HSE gives the Ca(Ga)–Si(Ga) complex in wurtzite gallium mononitride in No. 186 (in its lowest form at each charge) (remark: not checked against measurements) a (0/1+) level relative to the valence band maximum of 0.22 eV, a d(ET − EV)/dp, +1/0 level of -4 meV/GPa and a pressure coefficient of the (+1/0) transition level relative to the conduction band, as depth below the CBM of 42 meV/GPa.